First-principles data

When Ni$_2$TiHf (R-3m, rhombohedral) is calculated with r2SCAN meta-GGA, the volume-normalized absorption cross section of a small nanosphere in water (400–700 nm) is 15 μm²/μm³ and the volume-normalized absorption cross section of a small nanosphere in water (700–1350 nm) is 5.4 μm²/μm³.

We ran r2SCAN meta-GGA on In$_5$Ir$_6$B$_2$ (P-62m, hexagonal) and found that its volume-normalized absorption cross section of a small nanosphere in water (400–700 nm) is 16 μm²/μm³ and its volume-normalized absorption cross section of a small nanosphere in water (700–1350 nm) is 8.0 μm²/μm³.

When AlAgPtPd (P4mm, tetragonal) is calculated with r2SCAN meta-GGA, the volume-normalized absorption cross section of a small nanosphere in water (400–700 nm) is 24 μm²/μm³ and the volume-normalized absorption cross section of a small nanosphere in water (700–1350 nm) is 4.6 μm²/μm³.

We ran r2SCAN meta-GGA on NiY$_6$Se$_5$ (C2/m, monoclinic) and found that its volume-normalized absorption cross section of a small nanosphere in water (400–700 nm) is 17 μm²/μm³ and its volume-normalized absorption cross section of a small nanosphere in water (700–1350 nm) is 11 μm²/μm³.

When MnRh4Ga3 (Pmmm) is calculated with r2SCAN meta-GGA, the volume-normalized absorption cross section of a small nanosphere in water (400–700 nm) is 14 μm²/μm³ and the volume-normalized absorption cross section of a small nanosphere in water (700–1350 nm) is 5.7 μm²/μm³.

When Ag$_4$Ca$_3$Sr (P4/mmm, tetragonal) is calculated with r2SCAN meta-GGA, the volume-normalized absorption cross section of a small nanosphere in water (400–700 nm) is 42 μm²/μm³ and the volume-normalized absorption cross section of a small nanosphere in water (700–1350 nm) is 9.8 μm²/μm³.

When Y2MgIr3Ge4 (P-4m2) is calculated with r2SCAN meta-GGA, the volume-normalized absorption cross section of a small nanosphere in water (400–700 nm) is 22 μm²/μm³ and the volume-normalized absorption cross section of a small nanosphere in water (700–1350 nm) is 6.3 μm²/μm³.

When SnCuPt$_2$ (Pmmn, orthorhombic) is calculated with r2SCAN meta-GGA, the volume-normalized absorption cross section of a small nanosphere in water (400–700 nm) is 21 μm²/μm³ and the volume-normalized absorption cross section of a small nanosphere in water (700–1350 nm) is 6.5 μm²/μm³.

We ran r2SCAN meta-GGA on Sn$_3$Zr (Cmcm, orthorhombic) and found that its volume-normalized absorption cross section of a small nanosphere in water (400–700 nm) is 11 μm²/μm³ and its volume-normalized absorption cross section of a small nanosphere in water (700–1350 nm) is 3.6 μm²/μm³.

When GaInRh$_4$Sc$_2$ (P4/mmm, tetragonal) is calculated with r2SCAN meta-GGA, the volume-normalized absorption cross section of a small nanosphere in water (400–700 nm) is 16 μm²/μm³ and the volume-normalized absorption cross section of a small nanosphere in water (700–1350 nm) is 4.8 μm²/μm³.

When SnIn$_3$Rh$_2$Ca$_2$ (Cm, monoclinic) is calculated with r2SCAN meta-GGA, the volume-normalized absorption cross section of a small nanosphere in water (400–700 nm) is 22 μm²/μm³ and the volume-normalized absorption cross section of a small nanosphere in water (700–1350 nm) is 6.3 μm²/μm³.

When SrLaIr2Ge4 (Amm2) is calculated with r2SCAN meta-GGA, the volume-normalized absorption cross section of a small nanosphere in water (400–700 nm) is 21 μm²/μm³ and the volume-normalized absorption cross section of a small nanosphere in water (700–1350 nm) is 7.4 μm²/μm³.